First-principles data

- Na$_2$PdH$_2$ (space group I4/mmm): r²SCAN formation energy -0.32 eV per atom
- Li2MgCd4SiTe8 (space group I-4m2): r2SCAN+rVV10 formation energy -0.58 eV per atom
- Li$_4$Au$_2$InSn (space group P4/mmm): r²SCAN formation energy -0.44 eV per atom
- K$_7$NaNb$_8$O$_{16}$F$_{16}$ (space group P1): r2SCANh formation energy -3.15 eV per atom
- NdTa$_7$O$_{19}$ (space group P1): HSE formation energy -3.02 eV per atom
- VB$_2$AsO$_8$ (space group P$\bar{4}$): r²SCAN formation energy -2.14 eV per atom
- RbErCdCl$_6$ (space group P312): r2SCAN+rVV10 formation energy -2.17 eV per atom
- Na$_5$Ba$_4$SrMg$_5$Ga$_5$Se$_{20}$ (space group P1): r²SCAN formation energy -1.45 eV per atom
- WAlSi (space group P3$_1$12): r²SCAN formation energy -0.25 eV per atom
- BaWRe$_2$N$_6$ (space group Amm2): r²SCAN formation energy -0.44 eV per atom
- BeAsP (space group P4$_1$2$_1$2): HSE formation energy -0.30 eV per atom
- Er$_3$Fe$_2$C$_3$ (space group Pnma): r²SCAN formation energy -0.30 eV per atom
- PtVO$_4$ (space group Pc): r2SCAN+U formation energy -1.57 eV per atom
- TbOCl (space group P4/nmm): r²SCAN formation energy -3.46 eV per atom [lab value: formation enthalpy = -985 kJ/mol (298 K)]
- Rb$_3$MgTiBr$_9$ (space group P3m1): r²SCAN formation energy -1.71 eV per atom
- Ba$_8$Hf$_3$Zr$_5$O$_{24}$ (space group Pm$\bar{3}$m): r²SCAN formation energy -3.63 eV per atom
- FeCo$_4$Ni (space group P$\bar{6}$): r²SCAN formation energy 0.03 eV per atom
- CuTa$_3$O$_8$ (space group P$\bar{1}$): r²SCAN formation energy -2.74 eV per atom
- Cd3Ge3Mo2O12 (space group Ia-3d): r2SCAN+U formation energy -1.81 eV per atom
- CsSn2As3 (space group P-4m2): HSE formation energy -0.14 eV per atom
- LiAu$_2$Sn (space group Fm$\bar{3}$m): r²SCAN formation energy -0.35 eV per atom
- InAlP$_2$ (space group P$\bar{4}$m2): r2SCAN+rVV10 formation energy -0.52 eV per atom
- LiMoAsO$_4$F$_2$ (space group P2$_1$2$_1$2): r2SCAN+rVV10 formation energy -2.12 eV per atom
- SiS$_2$F$_{12}$ (space group R$\bar{3}$): HSE06+D3 formation energy -2.23 eV per atom
- TlBa$_2$PbO$_6$ (space group C2/m): r²SCAN formation energy -1.69 eV per atom
- Zr5Al3N (space group P63/mcm): r²SCAN formation energy -0.80 eV per atom
- BiScGaO$_4$ (space group R$\bar{3}$m): r²SCAN formation energy -2.31 eV per atom
- Mg$_4$HfN$_4$ (space group Cmcm): r²SCAN formation energy -1.14 eV per atom
- Mo$_3$AlGe$_5$ (space group C2), spin-paired calculation: r²SCAN formation energy -0.14 eV per atom
- CuGa$_2$O$_4$ (space group I4$_1$/amd): r2SCAN+U formation energy -1.74 eV per atom [lab value: CuGa2O4 (Fd-3m): formation enthalpy = -1228 kJ/mol, or -1.8182 eV/atom (298 K)]
- BaAg2(O2)Br2 (space group I4/mmm): r2SCAN+rVV10 formation energy -1.10 eV per atom
- Na$_2$BaAgCd$_2$P$_3$ (space group C222$_1$): r²SCAN formation energy -0.54 eV per atom